HNiOCl [P63mc], (11-20) surface, 5.0 Å film by r2SCAN => ionisation energy 6.5 eV
monoclinic SnAgYTe$_{3}$ [#11], (001) surface plane, 9.4 Å thick film by HISS+SOC => ionisation energy 5.6 eV
BaSrCrO4 [P21/m], (100) surface, 11.1 Å film by r2SCAN => ionisation energy 3.3 eV
Janus SnSSe, 2D sheet, number of layers: 5 by rev-vdW-DF2 (remark: doubtful) => ionisation energy 6.6 eV
RbK5As2 [P3m1], (11-20) surface, 5.8 Å film by PBEsol => ionisation energy 2.0 eV
monoclinic strontium orthosilicate [#11], (100) surface plane, 10.4 Å thick film by SCAN+rVV10 => ionisation energy 5.7 eV
AlPSiS, 2D sheet by GAM (remark: doubtful) => ionisation energy 6.3 eV
orthorhombic PtNa$_{2}$S$_{2}$ [#36], (100) surface plane, 3.6 Å thick film by r2SCAN => ionisation energy 4.1 eV
BaSnNb2O8 [C2/m], (100) surface, 4.5 Å film by HSE03 => ionisation energy 6.8 eV
monoclinic AlGa$_{2}$ScO$_{6}$ [#15], (001) surface plane, 10.3 Å thick film by HSE06 => ionisation energy 7.6 eV
monoclinic ordered FrBr$_{0.4}$I$_{0.6}$ [#12], (110) surface plane, 10.1 Å thick film by HSE06 => ionisation energy 5.8 eV
ZrSe2I2 [C2/m], sheet, 3 layers by HSE03+SOC => ionisation energy 6.0 eV
trigonal TeP$_{2}$O$_{6}$F$_{2}$ [#147], 2D sheet, 1 monolayer by rev-vdW-DF2 => ionisation energy 7.8 eV
monoclinic BTO [#15], (001) surface plane, 5.9 Å thick film by HSE06 => ionisation energy 6.4 eV
La3CuO6, (110) film, about 10 Å thick (on the ordered crystal's own axes), with S for the outermost O by WC => ionisation energy 5.6 eV
K5H3F2 [C2/m], (010) surface, 5.8 Å film by MS1 => ionisation energy 3.7 eV
monoclinic GaCd$_{2}$AgSe$_{4}$ [#8], (010) surface plane, 6.3 Å thick film by r²SCAN+D4 => ionisation energy 5.6 eV
monoclinic ordered SnS$_{0.2}$Se$_{0.8}$ [#12], (100) surface plane, 12.1 Å thick film by HSE06 => ionisation energy 5.1 eV
monoclinic strontium metavanadate [#12], (010) surface plane, 3.6 Å thick film by PBEsol => ionisation energy 7.1 eV
CoVAs, slab model of the (110) surface, thickness t ≈ 8 Å (ordered-cell indices), Ir substitution at the outermost Co sites by r2SCAN => ionisation energy 5.0 eV
tetragonal RbClF [#139], (110) surface plane, 8.4 Å thick film by rSCAN => ionisation energy 6.5 eV
cubic francium astatide [#221], (110) surface plane, 16.5 Å thick film by TASK => ionisation energy 4.9 eV
trigonal FeRbO$_{6}$I [#149], (11$\bar{2}$0) surface plane, 10.1 Å thick film by rMS-RPBEl => ionisation energy 6.3 eV
monoclinic BiLaO$_{4}$ [#15], (001) surface plane, 10.3 Å thick film by LDA => ionisation energy 6.0 eV
monoclinic lutetium orthovanadate [#13], (001) surface plane, 5.1 Å thick film by r2SCAN => ionisation energy 7.8 eV
NaCaP [F-43m], (110) surface, 4.7 Å film by sX-LDA => ionisation energy 4.0 eV
NaICl2 [P63/mmc], (10-10) surface, 15.2 Å film by PBEsol => ionisation energy 6.0 eV
Bi$_{2}$Se$_{2}$Te, 2D sheet by r2SCAN (remark: doubtful) => ionisation energy 5.7 eV
HgS [Pmmn], (100) surface, 8.4 Å film by PBEsol => ionisation energy 5.8 eV; vs measured: HgS (phase not stated): ionisation energy 5.9 eV (photoelectric threshold)
MgK$_{2}$GeSe$_{4}$, slab model of the (100) surface, ≈12-Å-thick layer, indices in the ordered crystal's lattice basis by vdW-DF => ionisation energy 5.7 eV
trigonal GaBNP [#156], (11$\bar{2}$0) surface plane, 6.4 Å thick film by HSE06 => ionisation energy 5.8 eV
trigonal InCdTlBr$_{6}$ [#149], (11$\bar{2}$0) surface plane, 14.0 Å thick film by HISS => ionisation energy 8.1 eV